DFT results

We ran DFT (r2SCAN) on Zr₃SnP in Cmcm and found that its bare intraband plasma frequency ħω_p is 2.88 eV, its minimum Drude plasma frequency over polarization directions is 2.43 eV, its ħω of the lowest plasmon is 17.14 eV, its absorptance averaged over the solar spectrum in the opaque limit is 48 %, its visible light transmittance of a 10 nm film is 29 % and its energy width ΔE of the hyperbolic window is 0.00 eV.
When Mn4O7 in P-1 is calculated with r²SCAN+U, the shortest Mn–O distance is 1.84 Å.
When LiAm(CN₂)₂ in P2₁/m is calculated with r²SCAN shifted to the HSE06 gap, the calculated onset energy in excess of the band gap E_g is 0.04 eV, the direct-transition absorption onset at α = 10 × 10⁴ cm⁻¹ is 2.37 eV, the α_direct at λ = 589 nm is 0.00 per μm and the ideal solar cell efficiency for a 0.5 μm thick absorber with direct absorption only is 18.1 %.
When ScZr2TiCo2 in Ibam is calculated with DFT (r2SCAN), the shortest Zr–Co distance is 2.35 Å, the shortest Ti–Co distance is 2.45 Å and the shortest Sc–Co distance is 2.62 Å.
When TaWIr₂ in P4/mmm is calculated with DFT (r2SCAN), the maximum ρλ over the transport axes is 7.99 ×10⁻¹⁶ Ω m².
When RbHgICl2 in Pmmn is calculated with r²SCAN+rVV10, the E above hull is 45 meV atom⁻¹, the E_coh is 2.38 eV atom⁻¹, the ρ is 5.04 g/cm³ and the spin-orbit-corrected formation energy per atom is -1.249 eV atom⁻¹.
When AgZnAl in P3m1 is calculated with DFT (r2SCAN), the volume-specific absorption cross-section σ_abs/V of a small sphere in H₂O (400–700 nm) is 6.8 μm²/μm³ and the volume-specific absorption cross-section σ_abs/V of a small sphere in H₂O (700–1350 nm) is 1.7 μm²/μm³.
When Y₃Al₄Sn₂ in C2/m is calculated with DFT (r2SCAN), the maximum ρλ over the transport axes is 31.7 ×10⁻¹⁶ Ω m².